DFT results

r2SCAN+rVV10 run on CdAlF5 in Immm, orthorhombic finished: formation energy per atom = -3.28 eV per atom
r2SCAN meta-GGA run on WOI3 in Immm finished: ε∞ = 10.14
r2SCAN meta-GGA run on Ni5InP in P4/mmm, wavelength: 633, thickness: 10 finished: C*ab = 5, solar absorptance αs (flat surface) = 37 %, visible light transmittance of a film 10 nm thick = 26 %, width of the hyperbolic energy window = 0.00 eV, polarization contrast in reflectance at 633 nm = 3 points
r2SCAN+rVV10 run on Na2SrSbH in Pmma, orthorhombic finished: formation energy per atom = -0.70 eV per atom
HSE06+D3 run on Cd2HfCl6 in P-1, triclinic finished: calculated min. direct gap = 2.71 eV, crystal density = 4.50 g/cm3
r2SCAN+rVV10 run on Sn2SeCl2 in P-3m1, trigonal finished: largest principal effective mass of holes = 0.92 m_0, splitting between the top two valence bands at the VBM = 1.77 eV, smallest splitting between the lowest and next conduction bands near the conduction band minimum = 1.13 eV, minimum energy spacing between the highest and second-highest valence bands near the band edge = 1.52 eV, energy of the lowest opposite-spin conduction state above the conduction band minimum = 0.00 eV, splitting between the spin-up and spin-down valence band maxima = 0.00 eV
r2SCAN+rVV10 run on NaBaP in P-62m finished: electron Fröhlich coupling constant α = 1.09, large-polaron binding energy Ep (electrons) = 34.1 meV, hole Fröhlich coupling constant α = 1.14, hole Fröhlich polaron binding energy E_pol = 35.7 meV, average LO phonon energy = 31 meV, static relative permittivity εs entering the polaron model = 17.5
r2SCAN meta-GGA run on LaCd3 in Cmcm, orthorhombic finished: crystal density = 7.73 g/cm3, energy above the convex hull of competing phases = -9 meV per atom, cohesive energy = 2.16 eV per atom, density of states at the Fermi level = 0.77 per eV per atom